Calculations on BaAg$_2$SnSeS$_3$ (space group No. 1) with r²SCAN and r²SCAN+rVV10 yield an electronic part of the relative permittivity (ε$_{el}$) of 6.39, an ε$_{ion}$ of 5.63, a refraction index of 2.53, a birefringence of 0.249, a R (below E$_g$) of 0.188 and an electronic part of the polarisability (α$_{el}$) of 31.3 Å³ per formula unit. With r²SCAN, we obtain for Pr$_2$O$_2$(CN$_2$) (space group No. 164) an electronic part of the relative permittivity (ε$_{el}$) of 3.93, an ε$_{ion}$ of 7.29, a refraction index of 1.98, a birefringence of 0.275, a R (below E$_g$) of 0.108 and an electronic part of the polarisability (α$_{el}$) of 13.4 Å³ per formula unit. Calculations on AgTaO(SeO$_3$)$_2$ (space group No. 63) with HSE06 yield an electronic part of the relative permittivity (ε$_{el}$) of 4.04, a refraction index of 2.01, a birefringence of 0.242, a R (below E$_g$) of 0.113 and an electronic part of the polarisability (α$_{el}$) of 18.1 Å³ per formula unit. Calculations on diyttrium trisulfate (space group No. 167) with r²SCAN yield an electronic part of the relative permittivity (ε$_{el}$) of 2.32, an ε$_{ion}$ of 3.51, a refraction index of 1.52, a birefringence of 0.017, a R (below E$_g$) of 0.043 and an electronic part of the polarisability (α$_{el}$) of 21.2 Å³ per formula unit. With r²SCAN, we obtain for tetragonal Na3PS4 (space group P-421c) an electronic part of the relative permittivity (ε$_{el}$) of 3.86, an ε$_{ion}$ of 5.73, a refraction index of 1.96, a birefringence of 0.012, a R (below E$_g$) of 0.106 and an electronic part of the polarisability (α$_{el}$) of 19.9 Å³ per formula unit. Calculations on sodium lanthanum iron iodide (NaLa$_6$FeI$_{12}$) (space group No. 148) with HSE06 yield an electronic part of the relative permittivity (ε$_{el}$) of 5.02, a refraction index of 2.24, a birefringence of 0.069, a R (below E$_g$) of 0.147 and an electronic part of the polarisability (α$_{el}$) of 112 Å³ per formula unit. Calculations on barium copper fluoride (BaCu$_2$F$_8$) (space group No. 5) with HSE06 yield an electronic part of the relative permittivity (ε$_{el}$) of 2.55, a refraction index of 1.60, a birefringence of 0.120, a R (below E$_g$) of 0.053 and an electronic part of the polarisability (α$_{el}$) of 13.4 Å³ per formula unit. Calculations on dipotassium ditelluride (space group No. 189) with r²SCAN and r²SCAN+rVV10 yield an electronic part of the relative permittivity (ε$_{el}$) of 4.37, an ε$_{ion}$ of 1.88, a refraction index of 2.09, a birefringence of 0.825, a R (below E$_g$) of 0.124 and an electronic part of the polarisability (α$_{el}$) of 21.1 Å³ per formula unit. With r²SCAN, we obtain for scandium(III) carbonate (space group No. 199) (remark: has imaginary modes) an electronic part of the relative permittivity (ε$_{el}$) of 3.03, a refraction index of 1.74, a birefringence of 0.000, a R (below E$_g$) of 0.073, an electronic part of the polarisability (α$_{el}$) of 16.5 Å³ per formula unit and an ω$_{LO}$,max of 1616 1/cm. Calculations on SnGe2Si (space group I-42d) with r²SCAN yield an electronic part of the relative permittivity (ε$_{el}$) of 16.2, an ε$_{ion}$ of 0.34, a refraction index of 4.02, a birefringence of 0.029, a R (below E$_g$) of 0.362 and an electronic part of the polarisability (α$_{el}$) of 19.6 Å³ per formula unit. Calculations on Sr2CaAsN (space group Imma) with r²SCAN and r²SCAN+rVV10 (remark: has imaginary modes) yield an electronic part of the relative permittivity (ε$_{el}$) of 7.46, a refraction index of 2.73, a birefringence of 0.182, a R (below E$_g$) of 0.215, an electronic part of the polarisability (α$_{el}$) of 19.8 Å³ per formula unit and an ω$_{LO}$,max of 446 1/cm. With HSE06, we obtain for indium monophosphide (space group No. 136) an electronic part of the relative permittivity (ε$_{el}$) of 8.42, a refraction index of 2.90, a birefringence of 0.027, a R (below E$_g$) of 0.237 and an electronic part of the polarisability (α$_{el}$) of 9.12 Å³ per formula unit. Measurements on InP (F-43m) find an electronic permittivity of 9.6 (300 K) and a refractive index of 3.4.